Q: What does r²SCAN give for dissolved Ir in TiSi2 in Fddd (rich limits set by the pure elements or spontaneous vacancies, ignoring other compounds) (remark: this method missed its lab check; this route is in doubt)?
A: The Ti-rich equilibrium activation enthalpy of diffusion via V_Ti, with its most stable site as the zero of energy is 8.34 eV, the Ti-rich equilibrium activation enthalpy of diffusion via V_Si, with its most stable site as the zero of energy is 1.70 eV, the Si-rich equilibrium activation enthalpy of diffusion via V_Ti, with its most stable site as the zero of energy is 6.13 eV and the Si-rich equilibrium activation enthalpy of diffusion via V_Si, with its most stable site as the zero of energy is 4.25 eV.